We ran r²SCAN on orthorhombic zirconium indium nitride (Zr$_{7}$In$_{3}$N$_{2}$) (Cmmm, #65) and found that its lowest plasmon is 15.08 eV and its width of hyperbolic range is 0.00 eV.
We ran r²SCAN+rVV10 on hexagonal intermetallic Ba$_{5}$Bi$_{3}$ (P6$_{3}$/mcm, #193) and found that its calculated least direct gap is 0.43 eV and its calculated band gap with spin-orbit coupling is 0.26 eV.
We ran r²SCAN on monoclinic gold iridium sulfide (AuIrS$_{2}$) (P2/c, #13) and found that its quadrupole coupling size (Ir) is 271 MHz and its highest NQR line (Ir) is 138 MHz.
We ran r²SCAN with spin–orbit coupling on orthorhombic intermetallic Ti$_{2}$TaCo$_{3}$ (Imma, #74) and found that its orbital moments (spins along a, Ta) is -0.066 μB and its orbital moments (spins along c, Ta) is -0.066 μB.